DFT results

At the HSE level, TiFe2Pb intermetallic (No. 225) shows a lowest optical-branch frequency at the BZ center (negative for an imaginary mode) of 205.1 1/cm.

At the HSE level, strontium lanthanum niobium oxide (Sr2LaNbO6) (No. 148) (with the lattice vectors of Ba2LaNbO6) shows a calculated Eg^dir of 4.836 eV.

According to r²SCAN, osmium sulfide (Os2S5) (No. 12) has a density of 6.292 g/cm3, an average nearest-neighbor distance of 2.243 angstrom, a unit-cell edge length a of 10.93 angstrom, a length of lattice vector b of 4.560 angstrom, a unit-cell edge length c of 7.393 angstrom and a lattice angle β of the conventional cell of 129.2 deg.

At the LDA level, zirconium tantalum niobium boride (ZrTa2NbB4) (No. 25) shows an electronic density of states near the Fermi level (within about 0.2 eV) of 0.247 states/eV per atom.

At the BEEF-vdW level, In2Ga2STe3 (No. 156) shows an average volume per atom of 34.1 Å^3/atom.

According to r²SCAN, InAl5As3Bi3 (No. 156) has a lowest optical-branch frequency at the BZ center (negative for an imaginary mode) of 27.39 1/cm.

At the GGA-PBEsol level, strontium calcium oxide (SrCaO2) (No. 141) (uniaxial strain ε = +3% along [110]) (remark: without LO-TO splitting) shows a highest phonon wavenumber at q = 0 (without LO–TO splitting) of 357 1/cm.

At the AM05 level, AuSbO2 (P21/m) shows an average volume per atom of 16.0 Å^3/atom.

According to r²SCAN, barium platinum silver nitride (Ba2PtAgN) (No. 123) has an electronic density of states near the Fermi level (within about 0.2 eV) of 0.397 states/eV per atom, a direction-averaged Drude plasma frequency of 3.736 eV, a Drude plasma frequency for light polarized in the basal plane of 3.236 eV, a ħω_p,c of 4.575 eV, a (ρλ)_avg over directions of 22.56 10⁻¹⁶ Ω m² and a ρ0λ within the basal plane of 29.04 10⁻¹⁶ Ω m².

According to GGA-PBEsol, copper aluminum bismuth oxide (Cu2AlBiO6) (No. 146) has a formation energy per atom of -1.18 eV per atom.

According to LDA, Lu2CCl2 (R-3m) has a lowest optical-branch frequency at the BZ center (negative for an imaginary mode) of 95.45 1/cm.

At the BEEF-vdW level, PdIn2 intermetallic (No. 225) shows a lowest optical-branch frequency at the BZ center (negative for an imaginary mode) of 115.8 1/cm.